crystal & space group & system & functional & result \\
\hline
Nb$_{5}$Mo$_{3}$ & P4/mmm, no. 123 & under an applied pressure of 4.5 GPa & HSE12s & density of states within about 0.2 eV of the Fermi level 0.711 states/eV per atom \\
Rb$_{2}$Ca$_{2}$SbBi & P4mm, no. 99 & - & HSE06 & calculated smallest direct gap 1.853 eV \\